{"formula": "Ti(NMe2)4 adsorbed on Ir(111), with a quarter layer of O in fcc hollows (2×2)", "case": "adsorbed as the whole molecule, 0.98 per square nanometre", "xc": "rev-vdW-DF2", "remark": "partly dissociated, with a bond stretched by over 18%", "shortest bond from adsorbate Ti to surface O [Å]": 2.06}
{"formula": "Ti(OiPr)4 adsorbed on bare β-Ga2O3(010)", "case": "coverage 0.49 per nm², intact", "xc": "r2SCAN+rVV10", "remark": "the surface is metastable, as it has a lower form", "shortest bond from adsorbate Ti to surface O [Å]": 1.98, "shortest bond from adsorbate O to surface Ga [Å]": 1.90, "largest change in Ti-O bond length on adsorption [Å]": 0.250, "largest change in C-O bond length on adsorption [Å]": 0.046, "largest change in C-H bond length on adsorption [Å]": 0.011}